Within PET-OMat-S (machine-learned potential), rhombohedral CdPb3Se2Te2 (R3m) is found to have an elastic constant C44 of 17.54 GPa.
Ca2Pt3O8 (R-3m) was studied in DFT-PBE, where its elastic constant C44 equals 29.13 GPa, its Poisson's ratio (Hill average) equals 0.337, its longitudinal speed of sound in a polycrystal equals 4.894 km/s, its transverse speed of sound in a polycrystal equals 2.429 km/s and its elastic Debye temperature equals 338.9 K.
tetragonal Sr2Cs5Sb3 (I4/mmm) was studied in PET-OMat-S+D3(BJ) (machine-learned potential), where its elastic constant C44 equals 7.91 GPa, its Poisson's ratio (Hill average) equals 0.272, its longitudinal speed of sound in a polycrystal equals 2.553 km/s, its transverse speed of sound in a polycrystal equals 1.428 km/s and its elastic Debye temperature equals 130.4 K.
Within SevenNet-l3i5 (machine-learned potential), tetragonal Sc2YN3 (I4/mmm) is found to have an elastic constant C44 of 125.6 GPa.